First-principles data

* trigonal Ni<sub>3</sub>Si<sub>4</sub>Ti<sub>2</sub>(11-20) surface [#164], 5.7 Å slab: DFT-PBEsol theoretical E<sub>g</sub> 0.00 eV
* monoclinic AuBr<sub>2</sub>ClK<sub>3</sub>Rb [#6]: MN12-SX theoretical E<sub>g</sub> 3.48 eV
* CoSnZn, thin (100)-oriented layer, around 10 Å in thickness, indices relative to the ordered structure's axes: hybrid DFT (HSE06) theoretical E<sub>g</sub> 0.00 eV
* tetragonal ordered Ga<sub>0.5</sub>Al<sub>0.5</sub>As<sub>0.25</sub>Sb<sub>0.75</sub> [#115], Zn<sub>Ga</sub>, 1 in every 8 substituted: DFT (r2SCAN) a-axis lattice constant 4.255 Å, c 12.16 Å, average distance from the dopant site to its 4 nearest neighbors 2.567 Å, relative change in mean atomic volume -0.272 %
* monoclinic AsITe [#11], two-dimensional (2D) nanosheet, number of layers: 4: DFT (LDA) EA 4.48 eV
* cubic tin(IV) sulfide (SnS<sub>2</sub>) [#227], I<sub>S</sub>, 1 in every 32 substituted: hybrid DFT (HSE06) theoretical width of the largest electronic gap close to E<sub>F</sub> 1.951 eV, theoretical electronic gap between occupied and empty levels 0.000 eV [experiment: undoped SnS2 (P-3m1): band gap = 2.17 eV]
* orthorhombic ordered In<sub>0.25</sub>Ga<sub>0.75</sub>N [#25], V<sub>N</sub><sup>×</sup> (next to 2 Ga and 2 In), 32-atom supercell, referenced to the pure elements: optB88-vdW (remark: doubtful: it includes the strain energy of another functional's geometry) formation enthalpy 2.44 eV
* FeIr3 [P4/mmm], W substituting for Fe, 1 in 8: DFT (r2SCAN) (remark: doubtful) substitution energy -1.49 eV
* rhombohedral AlNZr<sub>2</sub>(11-20) surface [#166], 4.8 Å slab: DFT (r2SCAN) mean nearest-neighbour distance 2.324 Å, slab thickness between the outermost nuclei 3.129 Å, separation of the closest pair of atoms 2.101 Å
* rhombohedral Ca<sub>4</sub>PdPt<sub>2</sub> [#166]: HISS+SOC theoretical E<sub>g</sub> 0.00 eV
* monoclinic ordered Ru<sub>2</sub>PdNiSi<sub>2.5</sub>Ge<sub>1.5</sub> [#8]: HSE12 near-Fermi-level density of states (DOS, window half-width ≈ 0.4 eV) 0.167 states/eV per atom, mixing energy relative to Ru<sub>2</sub>PdNiGe<sub>4</sub> and Ru<sub>2</sub>PdNiSi<sub>4</sub> in the Pm structure 14.40 meV atom⁻¹
* tetragonal Fe<sub>8</sub>Si(100) surface [#139], 10.9 Å slab: rMS-RPBEl magnetic moment 1.52 μB per atom
* monoclinic AlGa<sub>2</sub>P<sub>3</sub>(010) surface [#9], 5.8 Å slab: hybrid DFT (HSE06) mean nearest-neighbour distance 2.339 Å, slab thickness between the outermost nuclei 4.260 Å, separation of the closest pair of atoms 2.321 Å
* FeAlO4 [I41md]: PET-OMat-S (machine-learned potential) (remark: not the ground state) incompressibility 142 GPa
* monoclinic ordered Hf<sub>0.5</sub>Zr<sub>0.5</sub>SnO<sub>4</sub> [#6], V<sub>O</sub><sup>×</sup> (next to 2 Sn and 1 Zr), supercell size: 24 atoms: HSE06@PBE theoretical width of the largest electronic gap close to E<sub>F</sub> 2.335 eV, theoretical electronic gap between occupied and empty levels 2.335 eV
* tetragonal Al<sub>5</sub>Ru [#140], Al<sub>i</sub><sup>×</sup>, 24-atom simulation cell, Ru-rich chemical potentials: LAK (remark: doubtful: it includes the strain energy of another functional's geometry) formation enthalpy 1.33 eV